Formula & Space group & Method & Result \\
\hline
FeAlO(PO$_{4}$) & P2$_{1}$/c, no. 14 & r2SCAN+U & shear modulus of elasticity 40 GPa; elastic modulus 105 GPa \\
Nb$_{2}$Co$_{3}$Ga(10$\bar{1}$0) & P6$_{3}$/mmc, no. 194 & r2SCAN meta-GGA & surface energy per unit area 2.5 J/m2 \\
θ-TaN & P$\bar{6}$m2, no. 187 & r2SCAN meta-GGA & elongation of the crystal's equilibrium form 1.07; ECS flatness 1; percentage area of the main crystallographic form in the equilibrium habit 20 %; average surface energy γ$_{avg}$ of the Wulff particle 3.28 J/m2; 5 nm particle formation energy -1.065 eV atom⁻¹; ECS sphericity 0.98 \\
Sr$_{5}$ZnNb$_{36}$O$_{96}$ & Pm, no. 6 & r2SCAN meta-GGA & mean atomic volume 13 Å³/atom \\
Li$_{3}$IrO$_{4}$ & Cmmm, no. 65 & r2SCAN meta-GGA & formation enthalpy -1.6 eV atom⁻¹ \\
NaTlBaO$_{3}$ & Cc, no. 9 & r2SCAN meta-GGA & mean atomic volume 16 Å³/atom \\
PtGeSe & Pca2$_{1}$, no. 29 & HSE06+D3 & formation enthalpy -0.7 eV atom⁻¹ \\
double perovskite Sr$_{2}$ZnTeO$_{6}$ & I4/m, no. 87 & r2SCAN meta-GGA & formation enthalpy -2.2 eV atom⁻¹ \\